Simulation summary

With an optimally tuned hybrid (PBE-based), we obtain for LiTlCd₂Te₄ in I4̄2m an optimally tuned short-range exact-exchange fraction of 28.9 % and a WF spread Ω for the orbital used to tune the hybrid of 7.89 Å². Calculations on Ti₁₅SiO₃₂ in I4̄m2 with r2SCAN+U yield a mass per unit volume of 3.86 g/cm3 and a formation energy with respect to competing phases of 24 meV/atom. Calculations on RbKBa5Nb8O26 in Imm2 with r²SCAN yield a formation enthalpy of -3.05 eV atom⁻¹. With r²SCAN, we obtain for Nb₅C₄N in I4/m a magnetic moment per atom of 0.00 μB per atom.